DFT results

Crystal; Space group; System; Method; Remark; Result
CaBr₂·6H₂O; P321, no. 150; Se substituting for Br (Se_Br); r2SCAN+rVV10 with HSE06 band edges; -; "number of unpaired spins in charge state +1 0.00; number of unpaired spins in charge state 0 1; number of unpaired spins in charge state -1 0.00"
2H-MoS2; P63/mmc; Re on Mo's site next to a vacancy of S; DFT (r2SCAN); -; "donor level (1+/0) above Ev -0.01 eV; acceptor level (0/1-) above Ev 0.65 eV"
yttrium iridium germanide Y₂Ir₃Ge₅; Ibam, no. 72; neutral vacancy on the Ir sublattice (V_Ir), site 4a at 0 0 0.25, Ir-rich; DFT (r2SCAN); -; "energy of formation with atoms fixed at their unrelaxed positions 1.81 eV; change in net magnetisation 0.0 μ_B"
Li3InSb2; Ibam; -; DFT (r2SCAN); -; "minimum lithium–antimony bond distance d_min 2.83 angstrom; minimum lithium–indium bond distance d_min 2.89 angstrom"
Sr3Ga2As4; C2/c; (001) surface, ending in half a plane of Sr over GaAs, from the bulk band edges; r2SCAN+rVV10; -; EA 2.5 eV
cubic boron nitride; -; N self-interstitial (Nᵢ); r2SCAN with HSE06 band edges; -; "ZPL (e⁻ capture at q = 0) 1.98 eV; relaxation energy for electron capture in charge state 0 0.65 eV; mean phonon energy Eph for capture of an electron by the 0 charge state 151 meV; lower-bound estimate of the Huang–Rhys parameter S for electron trapping in charge state 0 4.3; classical energy barrier to non-radiative electron capture by the defect in charge state 0 0.69 eV; Eem (radiative e⁻ capture, initial charge 0) 1.33 eV"
Cd5OS4; I-4m2; N on S's site, site 4f at 0 0.5 0.66, in the growth that favours it most; r2SCAN with HSE06 band edges; -; midgap formation energy 3.24 eV
CaAl₂SiO₆; Cc, no. 9; Ce substituting for Ca (Ce_Ca); r2SCAN with HSE06 band edges; further charges may be stable; "number of unpaired spins in charge state +2 0.00; number of unpaired spins in charge state +1 1; number of unpaired spins in charge state 0 2"